compound	theory	reaction barrier measured from the adsorbed reactant [eV]	ETS relative to the gas-phase reactant [eV]
reaction AlH(N(CH3)2)2* → Al(N(CH3)2)2* + H* on Al/Cu-terminated θ-CuAl2(101)	RPBE//rev-vdW-DF2	0.33	-0.53